compound & space group & theory & L* value & CIE a* & b* value & chroma C* \\
\hline
RhPt & #166 & r²SCAN & 92 & -1 & 3 & 4 \\
La4Cu3Bi8 & #115 & r2SCAN+rVV10 & 74 & 0.00 & -3 & 3 \\